| Compound | Case | Theory | Result |
|---|---|---|---|
| SiCl4 + N2H4 → SiCl3NHNH2 + HCl TS (protolysis, gas phase) | on the singlet potential energy surface | ωB97X-D3(BJ) | breaking Si–Cl bond length 2.97 Å; MBO(Si–Cl) for the breaking bond 0.26; breaking H–N bond length 1.10 Å; MBO(H–N) for the breaking bond 0.71; interatomic distance R(Si-N) of the incipient bond 1.83 Å; forming-bond Si-N Mayer BO 1.01 |
| gas-phase reaction SiCl3(CH2CH2CH3) + Si(OH)(CH3)(OSiH3)2 → Si(CH3)(OSiH3)2(OSiCl2(CH2CH2CH3)) + HCl | second reactant: a molecular model of a silanol beside a methyl; surface modeled: a low-k organosilicate | ωB97X-D3(BJ) | distance between the Si and Cl atoms of the reacting bond in the first reactant 2.04 Å; Mayer bond order of the reacting Si-Cl bond in the first reactant 1.20; q(Si) (Hirshfeld, reactant 1) 0.36 e; internuclear distance of the reacting H–O bond in the second reactant 0.96 Å; Mayer's bond order for the reacting hydrogen-oxygen bond in the second-listed reactant 0.93 |